Computed values

compound	symmetry	system	functional	remark	result
CaCu4P2	R-3m	-	PBEsol	-	DOS near EF (about ±0.2 eV) 0.213 states/eV per atom; G_Hill 35.88 GPa; Young's modulus (Voigt–Reuss–Hill average) 96.63 GPa; elastic stiffness coefficient c11 203.8 GPa; elastic stiffness coefficient c12 96.98 GPa; elastic stiffness coefficient c13 54.56 GPa
Sc3S2	R-3m	+2.4% uniaxial strain parallel to [0001]	PBEsol	-	DOS near EF (about ±0.2 eV) 0.958 states/eV per atom; polarization-averaged intraband plasma energy 2.451 eV; ħω_p,ab 2.214 eV; ħω_p,c 2.865 eV; ⟨ρλ⟩ (orientational average) 19.20 10⁻¹⁶ Ω m²; product of resistivity and electron mean free path in the ab plane 22.02 10⁻¹⁶ Ω m²
W2P	I4/mcm	-	PBEsol	-	DOS near EF (about ±0.2 eV) 0.625 states/eV per atom
MgAgSe2O6	C2/m	-	r2SCAN	-	DOS near EF (about ±0.2 eV) 0.245 states/eV per atom
YZn2Ga2	I4/mmm	external pressure of 4.5 GPa	AM05	-	DOS near EF (about ±0.2 eV) 0.227 states/eV per atom
laitakarite (Bi4Se2S)	-	external pressure of 3 GPa	HSE06+D3(BJ)	-	DOS near EF (about ±0.2 eV) 0.060 states/eV per atom
CaLa2Ru	P4/mmm	-	HSE06	-	DOS near EF (about ±0.2 eV) 0.675 states/eV per atom
Zr2CuAs4	P-4m2	(001) plane strained biaxially by +1.5%	r2SCAN+SOC	-	DOS near EF (about ±0.2 eV) 0.218 states/eV per atom; strain energy 3.967 meV atom⁻¹; average in-plane normal stress (+ tensile, − compressive) 2.320 GPa
CaLaAuCu	P3m1	in the CaLaIrCu lattice	HSE03+SOC	-	DOS near EF (about ±0.2 eV) 0.735 states/eV per atom; average band velocity magnitude at EF 3.144 10⁵ m/s
VCo	Pm-3m	in the VRu lattice	LAK	-	DOS near EF (about ±0.2 eV) 0.340 states/eV per atom; average band velocity magnitude at EF 2.563 10⁵ m/s; DOS spin polarization near EF 85.24 %; maximum spin magnetic moment on a single atom 1.874 μ_B
CaGa3Al	I4mm	external pressure of 2 GPa	r2SCAN+D4	-	DOS near EF (about ±0.2 eV) 0.169 states/eV per atom
ordered Sn0.4Si0.2Ge0.4	R3m	external pressure of 8 GPa	HISS	-	DOS near EF (about ±0.2 eV) 0.069 states/eV per atom
BaPtIn3	I4mm	-	LDA	-	DOS near EF (about ±0.2 eV) 0.481 states/eV per atom
IrAg2CuAl4	P3m1	-0.8% uniaxial strain parallel to [11-20]	PBEsol	-	DOS near EF (about ±0.2 eV) 0.233 states/eV per atom; strain energy 0.389 meV atom⁻¹; uniaxial stress (tension positive) -1.029 GPa
B1 titanium carbide	-	-1% uniaxial strain parallel to [111]	HSE06	-	DOS near EF (about ±0.2 eV) 0.099 states/eV per atom; strain energy 1.482 meV atom⁻¹; uniaxial stress (tension positive) -4.954 GPa
NbMo2CrO6	R3	in the VMo2CrO6 lattice	r2SCAN+rVV10	doubtful	DOS near EF (about ±0.2 eV) 0.209 states/eV per atom; DOS spin polarization near EF -71.02 %; maximum spin magnetic moment on a single atom 2.057 μ_B
BaAg2Ge3	P6/mmm	-	PBEsol	doubtful	DOS near EF (about ±0.2 eV) 0.436 states/eV per atom
Cd4SnS5	I4/mmm	external pressure of 0.5 GPa	AM05	-	DOS near EF (about ±0.2 eV) 0.113 states/eV per atom
TiAu3In2	P4/mmm	-	PBEsol	-	DOS near EF (about ±0.2 eV) 0.465 states/eV per atom; DOS spin polarization near EF 15.11 %; G_Hill 14.13 GPa; Young's modulus (Voigt–Reuss–Hill average) 40.69 GPa; elastic stiffness coefficient c11 130.9 GPa; elastic stiffness coefficient c12 99.59 GPa
ordered Zr0.5Ti0.5As	P-3m1	-	r2SCAN	-	DOS near EF (about ±0.2 eV) 0.683 states/eV per atom
CaLaPd2Sb2	P-3m1	in the BaLaPd2Sb2 lattice	r2SCAN	-	DOS near EF (about ±0.2 eV) 0.251 states/eV per atom
orthorhombic copper germanium selenide	-	(001) plane strained biaxially by +1%	BEEF-vdW	-	DOS near EF (about ±0.2 eV) 0.192 states/eV per atom; strain energy 0.866 meV atom⁻¹; average in-plane normal stress (+ tensile, − compressive) 0.615 GPa
AuPd4In	P3m1	on the lattice of AuAg4In	AM05	doubtful	DOS near EF (about ±0.2 eV) 1.144 states/eV per atom
Sc6Sn2N	Fm-3m	-	HSE06	-	DOS near EF (about ±0.2 eV) 0.800 states/eV per atom; G_Hill 39.34 GPa; Young's modulus (Voigt–Reuss–Hill average) 102.5 GPa; elastic stiffness coefficient c11 120.3 GPa; elastic stiffness coefficient c12 70.02 GPa; elastic stiffness coefficient c44 53.13 GPa